Calculated properties

## Sr<sub>3</sub>GaHO<sub>4</sub> (space group I4/mcm, No. 140)
r²SCAN shifted to the HSE06 gap results
E<sub>onset</sub> (direct absorption, α = 1/μm): 6.11 eV
calculated offset of the absorption onset above the band gap: 0.37 eV
E<sub>onset</sub> (direct absorption, α = 10/μm): 6.21 eV
α<sub>dir</sub>(589 nm): 0.00 per μm
photovoltaic efficiency limit of a 0.5 μm film from direct optical transitions: 0.0 %

## NaBiWMoO<sub>8</sub> (space group I-4, No. 82)
r²SCAN shifted to the HSE06 gap results
E<sub>onset</sub> (direct absorption, α = 1/μm): 4.28 eV
calculated offset of the absorption onset above the band gap: 0.54 eV
E<sub>onset</sub> (direct absorption, α = 10/μm): 4.28 eV
α<sub>dir</sub>(589 nm): 0.00 per μm
photovoltaic efficiency limit of a 0.5 μm film from direct optical transitions: 0.0 %

## BiI<sub>2</sub>F (space group Immm, No. 71)
r²SCAN+rVV10 shifted to the HSE06 gap results
E<sub>onset</sub> (direct absorption, α = 1/μm): 3.15 eV
calculated offset of the absorption onset above the band gap: 0.13 eV
E<sub>onset</sub> (direct absorption, α = 10/μm): 3.35 eV
α<sub>dir</sub>(589 nm): 0.00 per μm
photovoltaic efficiency limit of a 0.5 μm film from direct optical transitions: 2.9 %

## tetragonal KCrF<sub>3</sub>
r²SCAN+U shifted to the HSE06 gap results
E<sub>onset</sub> (direct absorption, α = 1/μm): 3.53 eV
calculated offset of the absorption onset above the band gap: 0.03 eV
E<sub>onset</sub> (direct absorption, α = 10/μm): 3.62 eV
α<sub>dir</sub>(589 nm): 0.00 per μm
photovoltaic efficiency limit of a 0.5 μm film from direct optical transitions: 1.1 %

## Na<sub>2</sub>Ag<sub>2</sub>CdBr<sub>6</sub> (space group C2/m, No. 12)
r²SCAN+rVV10 shifted to the HSE06 gap results
E<sub>onset</sub> (direct absorption, α = 1/μm): 3.87 eV
calculated offset of the absorption onset above the band gap: 0.66 eV
E<sub>onset</sub> (direct absorption, α = 10/μm): 4.29 eV
α<sub>dir</sub>(589 nm): 0.00 per μm
photovoltaic efficiency limit of a 0.5 μm film from direct optical transitions: 0.4 %

## BiZnF<sub>5</sub> (space group C2/c, No. 15)
r²SCAN shifted to the HSE06 gap+SOC results
E<sub>onset</sub> (direct absorption, α = 1/μm): 4.80 eV
calculated offset of the absorption onset above the band gap: 0.03 eV
E<sub>onset</sub> (direct absorption, α = 10/μm): 4.95 eV
α<sub>dir</sub>(589 nm): 0.00 per μm
photovoltaic efficiency limit of a 0.5 μm film from direct optical transitions: 0.0 %

## Mg<sub>4</sub>SiS<sub>6</sub> (space group Cc, No. 9)
r²SCAN shifted to the HSE06 gap results
E<sub>onset</sub> (direct absorption, α = 1/μm): 4.59 eV
calculated offset of the absorption onset above the band gap: 0.78 eV
E<sub>onset</sub> (direct absorption, α = 10/μm): 5.39 eV
α<sub>dir</sub>(589 nm): 0.00 per μm
photovoltaic efficiency limit of a 0.5 μm film from direct optical transitions: 0.0 %

## Sr2AmTaO6 (space group P21/c)
r²SCAN shifted to the HSE06 gap results
E<sub>onset</sub> (direct absorption, α = 1/μm): 3.18 eV
calculated offset of the absorption onset above the band gap: 0.18 eV
E<sub>onset</sub> (direct absorption, α = 10/μm): 3.33 eV
α<sub>dir</sub>(589 nm): 0.00 per μm
photovoltaic efficiency limit of a 0.5 μm film from direct optical transitions: 2.0 %